| compound | space group | system | theory | remark | result |
|---|---|---|---|---|---|
| ScIr3B2 | P6/mmm, #191 | - | PBEsol | doubtful: the cell's symmetry or starting geometry may have kept it from a lower structure | electronic density of states near the Fermi level (within about 0.4 eV) 0.401 states/eV per atom |
| CrIr | P-6m2, #187 | (11-20) slab, thickness t = 4.0 Å | LDA | doubtful: the result may owe much to the strain of another method's geometry | work function Φ 4.67 eV |
| TaW2MoSe8 | Cm | neutral Se-on-W antisite (site 2 of 2), 24-atom cell | N12 | - | electronic density of states near the Fermi level (within about 0.4 eV) 0.246 states/eV per atom |
| TaGe | P2_13, #198 | (001) slab, thickness t = 12.7 Å | HSE12 | - | computed Eg 0.00 eV |